Computed values

the reaction Ru(C6H6)(chd)* → Ru(cyclo[CH2CHCHCHCHCH])(C6H6)* + H* on Ru(0001) precovered with 3.8 NH per nm², 1.59 nm² cell, chd: 1,3-cyclohexadiene by optB88-vdW//rev-vdW-DF2 (remark: the same calculation in rev-vdW-DF2 missed its lab check on clean surfaces' barriers) → E_a from the adsorbed reactant 1.03 eV, E_TS(covered) − E_TS(clean), both relative to the gas phase 0.49 eV
fragmentation Ta(NH₂)F₂(a) → TaF₂(a) + NH₂(a) on (101̄1)-oriented ε-TaN with nitrogen termination by rev-vdW-DF2 (remark: this method missed its lab check) → E_a from the adsorbed reactant 0.56 eV
fragmentation SiH₂N(CH₃)₂(a) → N(CH₃)₂(a) + SiH₂(a) on (210)-oriented HfSi with silicon termination (axis convention b < c < a) by rev-vdW-DF2 (remark: this method missed its lab check) → E_a from the adsorbed reactant 0.85 eV
elementary step SiH_ad → H_ad + Si_ad on the Rh(111) surface in the presence of 7.9 coadsorbed CO per nm², surface cell area 1.01 nm² by RPBE//rev-vdW-DF2 (remark: the barrier may be too high, as the path starts above the reactants' lowest state) → E_a from the adsorbed reactant 0.68 eV, reverse activation energy relative to the separately adsorbed products 0.40 eV
decomposition of chemisorbed or physisorbed SiCl₂F to surface-bound SiCl₂ and F on Ni/Si-terminated NiSi(111) by RPBE//rev-vdW-DF2 → E_a from the adsorbed reactant 0.86 eV
the reaction Ir(cod)(Cp)* → Ir(Cp)* + cod* on Ir(211), cod: 1,5-cyclooctadiene by optB88-vdW//rev-vdW-DF2 (remark: the same calculation in rev-vdW-DF2 missed its lab check; a lower path, on which other bonds change too, may exist; only an estimate, as no saddle converged) → E_a from the adsorbed reactant 3.89 eV, E_TS − E(gas-phase reactant) 1.65 eV
SiH₃Cl(ads) → SiH₃(ads) + Cl(ads) on Si-terminated tetragonal WSi₂(112) by rev-vdW-DF2 (remark: this method missed its lab check) → E_a from the adsorbed reactant 0.27 eV, E_TS − E(gas-phase reactant) -0.07 eV
reaction AlH3(N(CH3)3)* → AlH3* + N(CH3)3* on Al/Ni-terminated NiAl(110) precovered with 6.4 Cl per nm², surface cell area 0.94 nm² by optB88-vdW//rev-vdW-DF2 (remark: the same calculation in rev-vdW-DF2 missed its lab check on clean surfaces' barriers; the layer rearranges into a higher form than its reference, and a lower one may exist; the search may have missed a lower arrangement of the layer; only an estimate, as no saddle converged) → E_a from the adsorbed reactant 1.63 eV
SiBrCl₃(a) → SiCl₃(a) + Br(a) on the Si-terminated (101̄2) face of NbSi₂ by rev-vdW-DF2 (remark: this method missed its lab check) → E_a from the adsorbed reactant 0.34 eV, E_TS − E(gas-phase reactant) -0.10 eV
SiCl₃F(ads) → SiCl₃(ads) + F(ads) on Si-terminated tetragonal MoSi₂(112) by rev-vdW-DF2 (remark: this method missed its lab check) → E_a from the adsorbed reactant 1.06 eV, E_TS − E(gas-phase reactant) 0.68 eV
SiH₃Cl* → SiH₃* + Cl* on W(110) by r2SCAN+rVV10//rev-vdW-DF2 (remark: the same calculation in rev-vdW-DF2 missed its lab check; it probably has a faster way to split; only an estimate, as no saddle converged) → E_a from the adsorbed reactant 0.32 eV, E_TS − E(gas-phase reactant) -2.90 eV
SiF₂* dissociation to SiF* + F* on O/Mo(110) with 10.7 O atoms/nm², surface cell area 1.12 nm² by r2SCAN+rVV10//rev-vdW-DF2 (remark: the same calculation in rev-vdW-DF2 missed its lab check on clean surfaces' barriers; the layer rearranges into a higher form than its reference, and a lower one may exist; the layer has a lower arrangement that the search missed) → E_a from the adsorbed reactant 0.81 eV
I elimination from adsorbed cyclo[CH(SiI₃)CHCHCHCH] to adsorbed cyclo[CH(SiI₂)CHCHCHCH] plus adsorbed I on the Si-terminated NiSi₂(111) surface by RPBE//rev-vdW-DF2 → E_a from the adsorbed reactant 0.92 eV, E_TS − E(gas-phase reactant) 0.80 eV
elementary step CH₂CHC* → CHCHC* + H* on the Si-terminated (011) surface of IrSi (axes b < a < c) by RPBE//rev-vdW-DF2 → E_a from the adsorbed reactant 0.96 eV
AlClI_ads → AlCl_ads + I_ads on aluminum-terminated theta-phase CuAl₂(001) by rev-vdW-DF2 (remark: this method missed its lab check; the saddle has no imaginary mode on a rigid slab) → E_a from the adsorbed reactant 0.32 eV
decomposition of chemisorbed or physisorbed CHNH₂ to surface-bound CHNH and H on Al/Rh-terminated RhAl(110) by RPBE//rev-vdW-DF2 → E_a from the adsorbed reactant 0.89 eV